DFT results

At the PBEsol on r2SCAN+rVV10 geometries level, the 8-formula-unit anatase TiO$_{2}$ cell containing 1 substitutional Zn_Ti and 2 interstitial H_i (lowest arrangement found, stress-free, space group P1, the ideal anatase cell's axes a ≤ b) (remark: this method missed its lab check) shows an optical permittivity along a of 6.50, an optical permittivity along b of 6.50 and an optical permittivity along c of 5.62.
According to B3LYP-D4/C-PCM, the second intermediate in the aqueous cleavage of the Si-O bond of Si(OH)2F-OSiH3 (a cluster model of SiO2) by water (helped by acetic acid) (3 further explicit waters, etchant at 1 mol/L, associative path; at this point: adduct) has a Si-O distance (bond to the leaving group) of 1.663 Å.
At the DFT-PBEsol level, the polar o-phase of HfO$_{2}$ (Pca2₁) ((001) film at -3% biaxial strain, uniform polarization reversal with the polar and spacer layers swapping roles) (remark: not checked against measurements) shows a switching barrier of 84.5 meV per formula unit and a spontaneous polarization (half the charge switched along c) of 63.6 μC/cm².
According to DFT-r2SCAN, a near-interface N dangling bond with mixed back bonds (two Si, one Ga) for Si$_{3}$N$_{4}$ on polar-oriented GaN (1.1 Å into the amorphous Si3N4 from interface 1, the Ga face, (0001), of GaN against Si3N4, Fermi level at the VBM of GaN, against H2 molecules) (remark: one site in one model; not checked against measurements) has a formation energy from the H-passivated site (charge +1) of 1.20 eV, a formation energy from the H-passivated site (charge 0) of 1.70 eV and a formation energy from the H-passivated site (charge -1) of 2.84 eV.
According to r2SCAN+rVV10, the reaction HfCpCl3 → HfCl3* + C5H5* (HfCpCl3 = trichloro(cyclopentadienyl)hafnium) at a full inhibitor layer of acetylacetone (enol) (bound by Hacac → C5H7O2* + ½ H2; 2.7 per nm²) on bare Cu(111) (1.48 nm² cell) (remark: not checked against measurements; includes a rearrangement of the surface; the inhibitors move aside, over an unknown barrier) has a reaction energy (from the separated reactants to the adsorbed products) of -1.51 eV.
According to HSE06 on r2SCAN geometries, N-doped Si$_{3}$Ge (P-4m2, 2.08% of Si sites substituted, 7.5×10²⁰ cm⁻³) (ordered alloy, periodic array of neutral dopants, site beside 4 Si, at the undoped r2SCAN lattice, site symmetry m, no spin-orbit coupling) (remark: not checked against measurements) has a magnetic moment per dopant of 1 μB, a magnetic moment on N of 0.05 μB and a magnetic moment on N's neighbors of 0.23 μB.
According to RPBE//rev-vdW-DF2, the reaction Al(EtCp)(CH3)2* → Al(CH3)2* + (EtCp)* on Al-terminated RuAl(100) (remark: this method puts whole depositions too far uphill) has a reaction energy (each species adsorbed separately) of -0.06 eV.
According to r2SCAN+rVV10//rev-vdW-DF2, the vaporization of solid HfI$_{4}$ to HfI$_{4}$(g) (chain structure, space group C2/c, 4 formula units per primitive cell) (remark: the same calculation in rev-vdW-DF2 missed its lab check on differences between like compounds) has a static sublimation energy (no vibrations) of 112.0 kJ/mol and a sublimation enthalpy at 298 K of 107.1 kJ/mol.
At the optB88-vdW//rev-vdW-DF2 level, the reaction Ni(iPr-dad)2* → Ni(CH3CH(CH3)NCHCHNC(CH3)CH3)(iPr-dad)* + H* on Ni/Si-terminated NiSi(111) (iPr-dad: 1,4-diisopropyl-1,4-diazabutadiene) (remark: this method puts whole depositions too far uphill) shows a reaction energy (each species adsorbed separately) of -2.48 eV.
At the harmonic transition-state theory on rev-vdW-DF2 level, the surface reaction SiH$_{4}$* + I* → SiH$_{3}$* + HI* on the Si-terminated (112) surface of tetragonal MoSi$_{2}$ (remark: this method missed its lab check on barriers) shows a log10 of the forward rate constant in s⁻¹ (200 °C, per site at unit coverages) of 0.6, a log10 of the forward rate constant in s⁻¹ (300 °C, per site at unit coverages) of 2.5, a log10 of the forward rate constant in s⁻¹ (400 °C, per site at unit coverages) of 3.8 and a log10 of the backward rate constant in s⁻¹ (300 °C, per site at unit coverages) of 8.9.
According to r2SCAN with HSE06 band edges, an iodine dopant on a germanium site in tetragonal ordered Ge$_{0.25}$Si$_{0.75}$ in P$\bar{4}$m2 (an ordered alloy) (remark: this method missed its lab check) has a lowest stable charge of 0.00 e.
According to ωB97M-V/SMD//B3LYP-D4, Si-H cleavage by HF$_{2}$⁻(aq) in SiH(SiH$_{3}$)$_{2}$-H (cluster model for Si) (4 further explicit waters, etchant at 1 mol/L, associative path) (remark: this method missed its lab check; the change with temperature is unreliable) has a Gibbs energy barrier at 80 °C (largest rise from the reactants or any minimum reached first) of 88.5 kJ/mol and a log10 of the Eyring rate per bond in s⁻¹ (80 °C, 1 mol/L of etchant) of -0.2.
At the PBEsol (partly with r2SCAN force constants) + T-matrix and Boltzmann transport level, an antimony dopant on a boron site in c-boron monophosphide (neutral, 1e20 defects/cm³) (remark: the same calculation in r2SCAN missed its lab check; rough, as its electronic state depends on the k-points) shows a lattice thermal conductivity at 300 K (with only the defect's mass change) of 138 W/(m K) and a lattice thermal conductivity at 300 K (with only the defect's force-constant change) of 167 W/(m K).
According to PBEsol ΔSCF on r2SCAN+rVV10 geometries, a C atom (in a molecule with no bond to the surface; bonded to 2 H and 2 C) of intact adsorbed (3-aminopropyl)triethoxysilane on non-crystalline SiO$_{2}$ carrying 4.1 Si-CH$_{3}$ terminations per nm² of surface (coverage 0.69 per nm²) (remark: not checked against measurements; one small patch, and a learned potential made the glass) has a core-level C 1s binding-energy shift (relative to C bonded to 2 H and 2 C in gaseous APTES) of -1.01 eV.
According to HSE06 (partly with r2SCAN force constants) + T-matrix and Boltzmann transport, hydrogen at an interstitial site in gallium monoarsenide (charge +1, no free-carrier scattering, 1e20 defects/cm³) (remark: the same calculation in r2SCAN missed its lab check on dopants that give free carriers; the defect's scattering is probably a little low; from a small supercell, whose images affect the defect strongly; rough, as an atom is too loosely held to be harmonic) has a mean phonon-defect scattering rate (0.5 THz) of 0.052 ns⁻¹, a mean phonon-defect scattering rate (1 THz) of 1.3 ns⁻¹, a mean phonon-defect scattering rate (1.5 THz) of 24 ns⁻¹, a mean phonon-defect scattering rate (2 THz) of 59 ns⁻¹, a mean phonon-defect scattering rate (3 THz) of 26 ns⁻¹ and a mean phonon-defect scattering rate (4 THz) of 4.8 ns⁻¹.
At the PBE0-D3(BJ) level, the gas-phase reaction GaMe2(NHiPr) → GaHMe2 + HN=CMe2 (remark: not checked against measurements) shows a reaction enthalpy at 298 K of 133.8 kJ/mol and a reaction entropy at 298 K and 1 bar of 173 J/(mol K).